BeCdSn4Te8Zn2 (P-1)
functional: vdW-DF2
remark: doubtful: it includes the strain energy of another functional's geometry
ΔE_mix vs. C2/m CdSn2ZnTe4 and C2/m BeSn2ZnTe4: 5.501 meV atom⁻¹